{"formula": "amorphous HfO2 surface with an OH density of 6.7 nm⁻²", "case": "PCl3 adsorbed, simulation cell cross-section 1.19 nm²", "xc": "r2SCAN+rVV10", "remark": "one patch of a glass that a learned potential made", "shortest distance from the molecule's Cl to the surface's Hf [Å]": 3.19, "elongation of the molecule's most stretched P-Cl bond on adsorption [%]": 3, "net Bader charge of the adsorbed molecule [e]": -0.04}